DFT results

r2SCAN0 predicts that chalcopyrite zinc tin phosphide [I-42d] (remark: the highest of several in any direction) has a LO phonon frequency at Γ of 379 1/cm.
r2SCAN0 gives orthorhombic bismuth(III) sulfide (remark: the highest of several in any direction) a LO phonon frequency at Γ of 326 1/cm.
HSEsol predicts that Ruddlesden-Popper strontium orthotitanate [I4/mmm] (remark: the highest of several in any direction) has a LO phonon frequency at Γ of 753 1/cm.
rVV10 predicts that rock-salt europium selenide [Fm-3m] (remark: the same as its TO mode, since it is a metal in this method) has a LO phonon frequency at Γ of 140 1/cm. In experiments on EuSe (Fm-3m), the zone-centre LO phonon is 182 cm⁻¹ (cubic, 300 K, IR measurement).